First-principles data

r2SCAN gives LiTa(BO₃)₂ in R3̄ a density of 5.15 g/cm³, an energy above competing phases of 61 meV/atom and a cohesive energy of 6.62 eV/atom.